Simulation summary

HSE06 predicts that a Si vacancy near the interface of SiO2 on Si(001) under 1.5% biaxial compression (depth 7.7 Å in Si (interface 1), site coordinated by 4 Si) (remark: one site in one model; this method missed its lab check) has an isotropic part of the 29Si hyperfine tensor at the atom with the largest spin, charge state -1 of -190.0 MHz.